Computed values

amorphous Ga-Zn oxide (Ga:Zn = 2:1), H atom (of a hydroxyl; nearest O at 0.967 and 2.19 Å; its O has Zn at 2.02 Å (which has 4 O), Zn at 2.11 Å (5 O), Ga at 2.23 Å (4 O)) at interstitial H (charge -1; as a hydroxyl; nearest metals Ga at 2.5 Å, Zn at 2.5 Å, Zn at 2.5 Å, Ga at 3.0 Å and Ga at 3.0 Å)
functional: r2SCAN
remark: such values missed their lab check, which had only other elements; a learned potential made the glass; metals trap two of the electrons; includes a lasting rearrangement of the glass
C_Q(²H): 0.299 MHz
quadrupole asymmetry parameter η: 0.05

Mg substituting for Co at the coincidence interface of Si-terminated CoSi2(111) with Ru(0001), one solute atom per 0.86 nm², matched at 7:13 surface cells, rotated by 5.2°, Ru strained by 2% and 2%
functional: RPBE
remark: the same calculation in r2SCAN missed its lab check; an idealized interface, with no sites tried inside the Ru; the conductor would break within itself first
solute-induced change in the work of separation per solute atom in the Rice-Wang model, solute on the CoSi2 side after fracture (negative = embrittling): -0.14 eV

HF-mediated Ge–Si bond scission in the SiGe model cluster GeHF2-SiH3 in water, 3 further explicit waters, etchant at 1 mol/L, direct path with no adduct
functional: r2SCAN-D4/SMD//B3LYP-D4
remark: this method missed its lab check
G_rel of the product complex (25 °C, reference: infinitely separated reactants): 1.0 kJ mol⁻¹

the aqueous conversion of [Y(C2H3O2)(OH)(H2O)5]⁺ (distorted dodecahedral, singlet, ligand bound by 2 carboxyl O) to [Y(C2H3O2)(OH)(H2O)6]⁺ (square antiprismatic, singlet, ligand bound by 1 carboxyl O), balanced by liquid water; ligand, in any protonation state: acetate
functional: LC-ωPBE-D3(BJ)/SMD//B3LYP-D4 with no outer waters
remark: not checked against measurements
standard Gibbs energy difference (products − reactants) at 25 °C: 16.3 kJ mol⁻¹